When NbW$_{3}$S$_{8}$ (Pmm2) (cell parameters taken from NbW$_{3}$Se$_{8}$) is calculated with r2SCAN+rVV10, the density of states within about 0.4 eV of the Fermi energy is 0.239 states/eV per atom.

When WReS3Se (P3m1) is calculated with rVV10, the density of states within about 0.4 eV of the Fermi energy is 0.491 states/eV per atom and the spin polarization near E$_{F}$ is 9.81 %.

We ran GFN1-xTB (tight binding) on W₃ReS₈ (Pmm2) (uniaxially strained by +1.2% along [001]) (remark: doubtful: it relaxed to a cell whose proportions differ from the given one's by over 8%) and found that its density of states within about 0.4 eV of the Fermi energy is 0.210 states/eV per atom, its E$_{strained}$ − E$_{unstrained}$ is 0.976 meV atom⁻¹ and its uniaxial stress (+ tensile, − compressive) is 1.576 GPa.

When WMoSe$_{2}$Te$_{2}$ (P2$_{1}$/m) (uniaxial ε_[100] = +2.25%, ε$_{⊥}$ = 0) is calculated with LDA, the density of states within about 0.4 eV of the Fermi energy is 0.353 states/eV per atom.